Simulation summary

We ran MACE-MPA-0 (machine-learned potential) on ZnSnO₃ in Cm, No. 8 and found that its wavenumber of the lowest-lying optical phonon at the Brillouin zone centre (negative if imaginary) is 66.18 1/cm. We ran r²SCAN on Pt3NiAl4 in R3 (+0.5% biaxial strain in the (0001) plane) and found that its wavenumber of the lowest-lying optical phonon at the Brillouin zone centre (negative if imaginary) is 96.14 1/cm. When ScInAl₂O₆ in P3̄m1, No. 164 is calculated with r²SCAN, the wavenumber of the lowest-lying optical phonon at the Brillouin zone centre (negative if imaginary) is 115.5 1/cm. We ran MACE-MPA-0+D3(BJ) (machine-learned potential) on InGa₃Se₂S₂ in P3m1, No. 156 (+3% uniaxial deformation along [11̄00]) and found that its wavenumber of the lowest-lying optical phonon at the Brillouin zone centre (negative if imaginary) is 24.12 1/cm. We ran PBEsol on wurtzite MgTe (biaxial ε∥ = -3%, (0001) plane) and found that its wavenumber of the lowest-lying optical phonon at the Brillouin zone centre (negative if imaginary) is 32.16 1/cm, its mean high-frequency relative permittivity is 5.627, its direction-averaged n(0) is 2.372 and its optical birefringence (extraordinary minus ordinary) is 0.032. When Ge3Sn in P-3m1 (+0.8% biaxial strain in the (0001) plane) is calculated with PBEsol, the wavenumber of the lowest-lying optical phonon at the Brillouin zone centre (negative if imaginary) is 36.30 1/cm. We ran LDA on a sheet of HfSe2 (+0.8% biaxial strain in its plane) and found that its wavenumber of the lowest-lying optical phonon at the Brillouin zone centre (negative if imaginary) is 97.01 1/cm. When InAl₃O₆ in Cm, No. 8 is calculated with MACE-MPA-0 (machine-learned potential), the wavenumber of the lowest-lying optical phonon at the Brillouin zone centre (negative if imaginary) is 84.51 1/cm. We ran PBEsol on HfZrN in Cmmm, No. 65 (+1% uniaxial deformation along [010]) and found that its wavenumber of the lowest-lying optical phonon at the Brillouin zone centre (negative if imaginary) is 25.63 1/cm. We ran r²SCAN on ScN in P63mc (on the lattice of InN) and found that its wavenumber of the lowest-lying optical phonon at the Brillouin zone centre (negative if imaginary) is 175.0 1/cm. When α′-Ag₃In is calculated with PET-OMAD-S (machine-learned potential), the wavenumber of the lowest-lying optical phonon at the Brillouin zone centre (negative if imaginary) is 89.87 1/cm. We ran rev-vdW-DF2 on BN in P6̄m2, No. 187 (+0.75% [11̄00]/[0001] shear strain) (remark: doubtful: differences from other cells or methods may come from unequal k-meshes, smearings or other settings) and found that its wavenumber of the lowest-lying optical phonon at the Brillouin zone centre (negative if imaginary) is 49.83 1/cm. We ran PET-OMAD-S (machine-learned potential) on Nb₆AlP in Pm3̄, No. 200 and found that its wavenumber of the lowest-lying optical phonon at the Brillouin zone centre (negative if imaginary) is 91.86 1/cm. When CdHgPCl in Pmm2 is calculated with PBE+D3(BJ), the wavenumber of the lowest-lying optical phonon at the Brillouin zone centre (negative if imaginary) is 50.04 1/cm. We ran MACE-MPA-0 (machine-learned potential) on Ba₂LaCu₂VO₈ in P4/mmm, No. 123 and found that its wavenumber of the lowest-lying optical phonon at the Brillouin zone centre (negative if imaginary) is -338.0 1/cm. When Mn₂NiSn in Ama2, No. 40 is calculated with PET-OMat-S (machine-learned potential), the wavenumber of the lowest-lying optical phonon at the Brillouin zone centre (negative if imaginary) is 113.7 1/cm. When InAlO₃ in Cm, No. 8 is calculated with SevenNet-l3i5 (machine-learned potential), the wavenumber of the lowest-lying optical phonon at the Brillouin zone centre (negative if imaginary) is 51.08 1/cm. When CoPt in Pmma, No. 51 is calculated with EAM (force field), the wavenumber of the lowest-lying optical phonon at the Brillouin zone centre (negative if imaginary) is 80.80 1/cm. When 2H-WS₂ (biaxial ε∥ = +1.5%, (0001) plane) is calculated with rVV10, the wavenumber of the lowest-lying optical phonon at the Brillouin zone centre (negative if imaginary) is 23.51 1/cm. We ran PBEsol on HgZnSTe in P3m1, No. 156 and found that its wavenumber of the lowest-lying optical phonon at the Brillouin zone centre (negative if imaginary) is 15.94 1/cm. We ran PET-OMat-S (machine-learned potential) on Fe3Co4Ni2Ge3 in P-3m1 and found that its wavenumber of the lowest-lying optical phonon at the Brillouin zone centre (negative if imaginary) is 57.48 1/cm. We ran r²SCAN on Ga8P3NAs4 in R3m and found that its wavenumber of the lowest-lying optical phonon at the Brillouin zone centre (negative if imaginary) is 64.56 1/cm. We ran PBEsol on Al₂PSb in P4̄m2, No. 115 (at the lattice parameters of Al₂AsSb) and found that its wavenumber of the lowest-lying optical phonon at the Brillouin zone centre (negative if imaginary) is 101.4 1/cm. When wurtzite CdTe is calculated with Stillinger-Weber (force field), the wavenumber of the lowest-lying optical phonon at the Brillouin zone centre (negative if imaginary) is 53.28 1/cm. We ran PBE on K2NiF4-type Sr₂TiO₄ and found that its wavenumber of the lowest-lying optical phonon at the Brillouin zone centre (negative if imaginary) is 85.72 1/cm. We ran AM05 on SrB₆ in Pm3̄m, No. 221 (-2.4% uniaxial deformation along [110]) and found that its wavenumber of the lowest-lying optical phonon at the Brillouin zone centre (negative if imaginary) is 138.6 1/cm. We ran PBEsol on a sheet of MoSSe (-2% biaxial strain in its plane) and found that its wavenumber of the lowest-lying optical phonon at the Brillouin zone centre (negative if imaginary) is 208.5 1/cm. When In₂Ga₃AlP₆ in P3m1, No. 156 is calculated with PET-MAD-S 1.6 (machine-learned potential), the wavenumber of the lowest-lying optical phonon at the Brillouin zone centre (negative if imaginary) is 40.18 1/cm. When Pb₂HfO₄ in I4/mmm, No. 139 (at p = 4 GPa) is calculated with PBE, the wavenumber of the lowest-lying optical phonon at the Brillouin zone centre (negative if imaginary) is -89.45 1/cm and the mean high-frequency relative permittivity is 7.075. When SiO2 in P6222 (-0.5% uniaxial strain along [0001]) is calculated with vdW-DF2, the wavenumber of the lowest-lying optical phonon at the Brillouin zone centre (negative if imaginary) is -72.26 1/cm. We ran PBE on TiSi in Cmmm, No. 65 and found that its wavenumber of the lowest-lying optical phonon at the Brillouin zone centre (negative if imaginary) is 122.7 1/cm. When K₂Ca₂AsBi in P4mm, No. 99 is calculated with LDA, the wavenumber of the lowest-lying optical phonon at the Brillouin zone centre (negative if imaginary) is 42.30 1/cm.